Simulation summary

1. CuAl (C2/m), Ti on Cu's site, the 4i Cu site whose nearest neighbor is Al at 2.49 Å, cell with β = 125°: RPBE (remark: not checked against measurements) formation energy above that of the most favorable Ti site, at the Cu-rich extreme where the formation energy of a native defect falls to zero 0.27 eV, formation energy above that of the most favorable Ti site, at the Al-rich extreme where the formation energy of a native defect falls to zero 0.00 eV, relative formation energy of Ti (most stable site = 0) at chemical potentials midway between the two limits 0.00 eV